Calculated properties

Calculations on C18H10Br2N2 (space group P21/c, #14) with r2SCAN+D3(BJ) yield a direction-averaged hole mass mh (harmonic mean) of 2.788 m_0. With HSE, we obtain for Ag2AuGaF6 (space group C2/m, #12) a calculated smallest direct gap of 2.670 eV and a direction-averaged hole mass mh (harmonic mean) of 2.237 m_0.